Simulation summary

| Crystal | System | Theory | Remark | Result |
|---|---|---|---|---|
| bare (110)-oriented NiAl surface | ordered monolayer of the carboxylic acid C9H18O2 (R-COOH → RCOO* + ½ H2, R = octyl), Γ = 4.33 molecules nm⁻², 1/cell | r2SCAN+rVV10 on rev-vdW-DF2 geometries | not checked against measurements | reaction energy per molecule relative to the uncoated surface and gas-phase molecules (negative = favorable) -2.11 eV; substrate workfunction (WF) before SAM deposition 4.90 eV |
| OH-terminated 4H-SiC(0001), one OH per outermost Si atom | ordered monolayer of the silanetriol C6H3F5O3Si (O-H* + R-Si(OH)3 → O-Si(OH)2R* + H2O, R = pentafluorophenyl), Γ = 3.05 molecules nm⁻², 1/cell | r2SCAN+rVV10 on rev-vdW-DF2 geometries | not checked against measurements; on the hexagonally stacked one of this polytype's two terraces; the silanes aren't cross-linked | reaction energy per molecule relative to the uncoated surface and gas-phase molecules (negative = favorable) -0.79 eV |
| adsorbate-free rutile-type TiO2(110) | ordered monolayer of the thiol C11H22S (R-SH → RS* + H*, R = undec-10-enyl, H* on a surface anion), Γ = 3.49 molecules nm⁻², 2/cell | optB88-vdW on rev-vdW-DF2 geometries | not checked against measurements; sensitive to the slab's thickness; protons moved, so the layer isn't quite the equation's product | reaction energy per molecule relative to the uncoated surface and gas-phase molecules (negative = favorable) -2.09 eV |
| clean Al(111) | ordered monolayer of the thiol C6HF5S (R-SH → RS* + ½ H2, R = pentafluorophenyl), Γ = 4.15 molecules nm⁻², 2/cell | rev-vdW-DF2 | not checked against measurements; a thicker slab binds a little more weakly | reaction energy per molecule relative to the uncoated surface and gas-phase molecules (negative = favorable) -1.32 eV; monolayer formation energy per unit area from the uncoated surface and the gas (negative if favourable) -5.5 eV/nm² |
| clean Rh(111) | ordered monolayer of the carboxylic acid C12H24O3 (R-COOH → RCOO* + ½ H2, R = 11-hydroxyundecyl), Γ = 5.36 molecules nm⁻², 1/cell | BEEF-vdW on rev-vdW-DF2 geometries | not checked against measurements | reaction energy per molecule relative to the uncoated surface and gas-phase molecules (negative = favorable) -1.30 eV; substrate workfunction (WF) before SAM deposition 5.36 eV |
| clean Cu(110) | ordered monolayer of the phosphonic acid C4H11O3P (R-PO(OH)2 → RPO3H* + ½ H2, R = butyl), Γ = 3.19 molecules nm⁻², 2/cell | BEEF-vdW on rev-vdW-DF2 geometries | not checked against measurements; a thicker slab binds a little more weakly | reaction energy per molecule relative to the uncoated surface and gas-phase molecules (negative = favorable) -1.57 eV |
| clean (001) surface of monoclinic ZrO2 | ordered monolayer of the phosphonic acid C12H27O3P (R-PO(OH)2 → RPO3H* + H*, R = dodecyl, H* on a surface anion), Γ = 3.73 molecules nm⁻², 1/cell | optB88-vdW on rev-vdW-DF2 geometries | not checked against measurements; the surface may rebuild to a lower form; includes a rearrangement of the surface | reaction energy per molecule relative to the uncoated surface and gas-phase molecules (negative = favorable) -4.69 eV |
| bare GaN(10-10) | ordered monolayer of the phosphonic acid C6H6F9O3P (R-PO(OH)2 → RPO3H* + H*, R = 1H,1H,2H,2H-perfluorohexyl, H* on a surface anion), 3.04 molecules per nm², 1 per cell | BEEF-vdW on rev-vdW-DF2 geometries | not checked against measurements; protons moved, so the layer isn't quite the equation's product | reaction energy per molecule relative to the uncoated surface and gas-phase molecules (negative = favorable) -5.33 eV |